Calculated properties

| Compound | Symmetry | Method | Effective density of valence states at 300 K [per cm³] | Distance to the next valence band of its spin [eV] | Distance to the valence top of the other spin [eV] |
|---|---|---|---|---|---|
| RbMoBr6 | C2/c, #15 | r2SCAN+U+rVV10 | 1.3e+20 | 0.00 | 0.14 |
| Ba6Co25S27 | P-1, #2 | r²SCAN | 4.9e+19 | 0.05 | 0.06 |